C2 Ta1 W1 in P4/mmm by PW91 -> density of states within about 0.4 eV of the Fermi energy 0.394 states/eV per atom
Ag3 Ga1 in R-3m by optB86b-vdW -> density of states within about 0.4 eV of the Fermi energy 0.329 states/eV per atom
Al6 Nb1 Ti1 in C2/m, V_Al⁰ center (next to 8 Al, 3 Nb and 1 Ti), simulation box of 24 atoms by DFT (PBEsol) -> density of states within about 0.4 eV of the Fermi energy 0.509 states/eV per atom
TiWTaC3 in Imm2 by DFT (PBEsol) -> density of states within about 0.4 eV of the Fermi energy 0.354 states/eV per atom
As1 In3 N1 P1 in P3m1, C_N center, 1-in-4 replacement by DFT (PBE) -> density of states within about 0.4 eV of the Fermi energy 0.150 states/eV per atom
Mo3 Se3 Te5 Ti1 in P3m1 by rev-vdW-DF2 -> density of states within about 0.4 eV of the Fermi energy 0.305 states/eV per atom
In1 Mg1 in Amm2 by PBE+D3 -> density of states within about 0.4 eV of the Fermi energy 0.423 states/eV per atom
body-centered cubic K by r2SCAN meta-GGA -> density of states within about 0.4 eV of the Fermi energy 0.723 states/eV per atom
Al1 Ga2 O6 Ti1 in R3 by optB88-vdW -> density of states within about 0.4 eV of the Fermi energy 0.326 states/eV per atom, spin polarization P close to the Fermi level 94.98 %, maximum site-projected spin moment 0.845 Bohr magnetons
BaHg in Pm-3m by DFT (PBEsol) -> density of states within about 0.4 eV of the Fermi energy 0.679 states/eV per atom
C1 N2 Nb2 Ta1 in P3m1 by DFT-LDA -> density of states within about 0.4 eV of the Fermi energy 0.386 states/eV per atom
YRh2Si2 in I4/mmm, Pt substituting for Rh, 1 in 10 by DFT (PBEsol) -> density of states within about 0.4 eV of the Fermi energy 0.433 states/eV per atom
Mo1 S2 Ta1 Te2 in P3m1 by PBE+D3(BJ) (remark: doubtful) -> density of states within about 0.4 eV of the Fermi energy 0.454 states/eV per atom
B4 Cd1 Sn1 in Pmmm by r2SCAN meta-GGA -> density of states within about 0.4 eV of the Fermi energy 0.272 states/eV per atom
lacunar spinel GaTa4Se8 by DFT (PBEsol) (remark: doubtful) -> density of states within about 0.4 eV of the Fermi energy 0.403 states/eV per atom
Fe5Co2Pt2Ni in P2/m by revPBE -> density of states within about 0.4 eV of the Fermi energy 0.760 states/eV per atom, spin polarization P close to the Fermi level -60.40 %, maximum site-projected spin moment 2.934 Bohr magnetons
Ba1 Ca1 O4 Ru1 in I4mm by DFT (PBE) -> density of states within about 0.4 eV of the Fermi energy 0.486 states/eV per atom, spin polarization P close to the Fermi level 0.19 %, maximum site-projected spin moment 0.462 Bohr magnetons
Ge2 Pb1 Si1 Sn4 in Pm by DFT-LDA -> density of states within about 0.4 eV of the Fermi energy 0.226 states/eV per atom
CuRh2N2Cl2 in R3m by DFT (PBEsol) -> density of states within about 0.4 eV of the Fermi energy 0.431 states/eV per atom
Al3 Pt2 Ru1 in P2/m by WC -> density of states within about 0.4 eV of the Fermi energy 0.335 states/eV per atom
Co4 Fe1 Ni1 in P3m1, Ga_Co center (site 4 of 4), 25% Ga doping, +1% biaxial strain in the (0001) plane by DFT (PBEsol) -> density of states within about 0.4 eV of the Fermi energy 1.007 states/eV per atom, spin polarization P close to the Fermi level -33.06 %, total spin magnetic moment of the cell 7.033 Bohr magnetons, maximum site-projected spin moment 2.325 Bohr magnetons
Cl1 P1 Pb1 Sn1 in R3m, S_P center, 1-in-7 replacement by DFT (PBE) -> density of states within about 0.4 eV of the Fermi energy 0.143 states/eV per atom
Al2 C2 Nb1 Ti3 in P3m1 by DFT (PBE) -> density of states within about 0.4 eV of the Fermi energy 0.380 states/eV per atom
Hf1 N2 Zr1 in Pm, V_N⁰ center (site 1 of 6), simulation box of 24 atoms by DFT (PBEsol) -> density of states within about 0.4 eV of the Fermi energy 0.315 states/eV per atom
Mo1 Te4 W1 in P21/m by DFT (PBEsol) -> density of states within about 0.4 eV of the Fermi energy 0.327 states/eV per atom
Al1 Cu1 Ti2 in P4/mmm by DFT (PBEsol) -> density of states within about 0.4 eV of the Fermi energy 0.933 states/eV per atom
Ag1 Al3 Cu3 Pt5 in P2/m, V_Cu⁰ center (next to 4 Al and 8 Pt), simulation box of 24 atoms by DFT (PBEsol) -> density of states within about 0.4 eV of the Fermi energy 0.243 states/eV per atom
Ir2 O8 Ti1 W1 in Immm by DFT (PBEsol) -> density of states within about 0.4 eV of the Fermi energy 0.333 states/eV per atom, G_Hill 80.07 GPa, aggregate Young's modulus Y (VRH) 218.9 GPa, polycrystalline Poisson's ratio ν (Hill average) 0.367, aggregate compressional wave velocity V_P 6.302 km/s, v_t (polycrystal) 2.887 km/s
VTaSe4 in P-6m2, under -0.8% of biaxial strain in the (0001) plane by PBE+D3(BJ) -> density of states within about 0.4 eV of the Fermi energy 0.575 states/eV per atom, spin polarization P close to the Fermi level -14.07 %, maximum site-projected spin moment 0.828 Bohr magnetons
InGaSe3 in R3c by r2SCAN meta-GGA -> density of states within about 0.4 eV of the Fermi energy 0.026 states/eV per atom
Ca1 Cu1 P1 in P63/mmc by DFT (PBE) (remark: doubtful) -> density of states within about 0.4 eV of the Fermi energy 0.119 states/eV per atom
Co1 Fe3 in P4/mmm, Pd_Co center, 25% Pd substitution by r2SCAN+rVV10 -> density of states within about 0.4 eV of the Fermi energy 0.468 states/eV per atom, spin polarization P close to the Fermi level -45.54 %, total spin magnetic moment of the cell 39.05 Bohr magnetons, maximum site-projected spin moment 2.915 Bohr magnetons